According to r2SCAN+U, BiCoSbO₆ (space group P4₂nm) has an average phonon frequency ⟨ω⟩ of 356 cm-1, a Debye temperature from the first moment of the phonon density of states of 684 K, a maximum phonon gap width Δω_max of 58 cm-1, a zero-point vibrational energy (ZPVE) of 66.3 meV per atom and a cV(298 K) of 0.354 kJ/(kg K).

At the r2SCAN level, In₂S₃ (indium sulfide) (space group R-3) shows an average phonon frequency of the In atoms of 114 cm-1 and an average phonon frequency of the S atoms of 231 cm-1.

At the r2SCAN + SOC level, hole carriers in ZnIn₂Se₃S (space group P1) shows a thermopower S with 1e+18 carriers/cm³ at 900 K of 704 μV K⁻¹, a thermopower S with 1e+19 carriers/cm³ at 900 K of 506 μV K⁻¹, a thermopower S with 1e+20 carriers/cm³ at 900 K of 314 μV K⁻¹ and a thermopower S with 1e+21 carriers/cm³ at 900 K of 149 μV K⁻¹.

At the r2SCAN level, Gd₃BiO₇ (space group P-1) (at 600 K) shows a frequency below which phonons contribute 50% of κL in 100 nm grains of 52 cm-1 and a frequency below which phonons contribute 90% of κL in 100 nm grains of 312 cm-1.

At the r2SCAN level, Na₅Al₃F₁₄ (space group P4/mnc) shows a Tr(ε∞)/3 of 1.86.

According to r2SCAN + SOC, n-type carriers in Sr₂Al₂O₅ (space group Ima2) has a (PF/τ)_max (300 K) of 2.8 ×10¹⁰ W/(m K² s), a (PF/τ)_max (600 K) of 7.5 ×10¹⁰ W/(m K² s) and a (PF/τ)_max (900 K) of 13 ×10¹⁰ W/(m K² s).

At the r2SCAN + SOC level, Ag5VS4F2 (space group Amm2) (remark: The undoped crystal's own electrons and holes change the coefficient by 10 μV/K or more up to 10¹⁹ per cm³ at 600 K and up to 10²⁰ at 900 K, and the second set's often at heavier doping and lower temperature too. Those values hang on the gap, and on giving electrons and holes the same relaxation time. r2SCAN usually makes a gap too narrow. HSE06 gives these bands a gap of 1.10 eV) shows a c-axis Seebeck coefficient αc (undoped, T = 300 K) of -84 μV K⁻¹, a c-axis Seebeck coefficient αc (undoped, T = 600 K) of -16 μV K⁻¹ and a c-axis Seebeck coefficient αc (undoped, T = 900 K) of 1 μV K⁻¹.

At the r2SCAN+rVV10 and r2SCAN level, Sr₂MgSbAs (space group Cmc2₁) shows an average energy of the polar longitudinal-optic modes of 23 meV.

According to r2SCAN, CsSmO₂ (space group P6₃/mmc) has a r.m.s. amplitude of thermal vibration of Cs along the c-axis at T = 298 K of 0.120 angstrom, a Cs RMS displacement ⊥ c at 298 K of 0.097 angstrom, a r.m.s. amplitude of thermal vibration of Sm along the c-axis at T = 298 K of 0.084 angstrom, a Sm RMS displacement ⊥ c at 298 K of 0.068 angstrom, a r.m.s. amplitude of thermal vibration of O along the c-axis at T = 298 K of 0.093 angstrom and an O RMS displacement ⊥ c at 298 K of 0.087 angstrom.

According to r2SCAN+rVV10, ScInS₃ (space group Cmc2₁) has a percent change in lattice parameter a per 1% change in volume of 0.15, an axial strain εb (%) at a volume strain of 1% of 0.70 and a percent change in lattice parameter c per 1% change in volume of 0.16.

According to r2SCAN, LaAuIn (space group P-62m) has a resistivity temperature coefficient α at room temperature of 0.34 % per K, a ρ(77 K) of 10 μΩ·cm, an electrical resistivity ρ at room temperature of a 8 nm wire oriented along the most favourable of the three axes of 37 μΩ·cm, a current-weighted electron mean free path at room temperature of 6.9 nm, a Drude relaxation time at room temperature of 14 fs and an electron thermal conductivity ke at room temperature (WF law) of 16 W/m-K.

At the r2SCAN+rVV10 level, Ga2SiTe (space group I-42d) shows a max. phonon frequency of 416 cm-1, a highest Γ-point LO phonon wavenumber of 416 cm-1, an average phonon frequency ⟨ω⟩ of 187 cm-1, a Debye temperature from the first moment of the phonon density of states of 358 K, a maximum phonon gap width Δω_max of 101 cm-1 and a zero-point vibrational energy (ZPVE) of 34.7 meV per atom.